{"formula": "zinc-blende InP", "sg": "F-43m", "case": "N on P's site next to a vacancy of P, charge -1", "xc": "r²SCAN", "Bader charge of P (one atom 5.2 Å from the defect's centre) [e]": -0.83, "Bader charge of P (one atom 5.3 Å from the defect's centre) [e]": -0.82, "Bader charge of P (one atom 5.4 Å from the defect's centre) [e]": -0.84, "Bader charge of P (mean over 2 atoms 5.6 Å from the defect's centre) [e]": -0.83, "Bader charge of P (one atom 6.2 Å from the defect's centre) [e]": -0.83, "Bader charge of In (one atom 6.2 Å from the defect's centre) [e]": 0.81}
{"formula": "diamond-cubic Ge", "sg": "Fd-3m", "case": "P on Ge's site next to Sb on Ge's site, at the measured lattice, charge 0, atom: P with 3 Ge at 2.34 to 2.35 Å, part of the defect", "xc": "r²SCAN", "Bader charge of P (ground state) [e]": -0.60}
{"formula": "P atom occupying an Ru site in amorphous Ru₇₀Ta₃₀", "case": "averaged over the different sites", "xc": "r²SCAN", "remark": "a learned potential made the glass", "Bader charge of P [e]": -0.61, "Bader volume of P [Å³]": 13.6, "magnetic moment of P [μB]": 0, "distance from P to its nearest atom [Å]": 2.34}
{"formula": "2H-tungsten(IV) selenide", "case": "Re_{W}–P_{Se}, 2H polytype, at the measured lattice, charge 0, atom: P with 1 Re at 2.42 Å and 2 W at 2.43 Å, part of the defect", "xc": "r²SCAN", "Bader charge of P (ground state) [e]": -0.45}
{"formula": "interstitially incorporated P in amorphous Cu₅₀Zr₅₀", "case": "relaxed from the largest voids, site-averaged", "xc": "r²SCAN", "remark": "a learned potential made the glass", "Bader charge of P (at the easiest hop's saddle) [e]": -1.56, "Bader volume of P (at the easiest hop's saddle) [Å³]": 20.5, "magnetic moment of P (at the easiest hop's saddle) [μB]": 0, "distance from P to its nearest atom (at the easiest hop's saddle) [Å]": 2.35}
{"formula": "tantalum(IV) carbide (TaC)", "sg": "Fm3̄m", "case": "P bound to the C vacancy, P in 6-fold Ta coordination", "xc": "r²SCAN", "Bader charge of P [e]": -1.41, "Bader volume of P [Å³]": 15.9}
{"formula": "zircon-type ZrSiO₄", "case": "P_{Si}–N_{O}, charge 0, atom: P with 1 N at 1.56 Å and 3 O at 1.57 Å, part of the defect", "xc": "r²SCAN", "Bader charge of P (ground state) [e]": 3.64}
{"formula": "moly disilicide (MoSi₂)", "sg": "I4/mmm", "case": "P bound to the Mo vacancy, P adjacent to 7 Si and 1 Mo", "xc": "r²SCAN", "Bader charge of P [e]": -1.37, "Bader volume of P [Å³]": 17.3}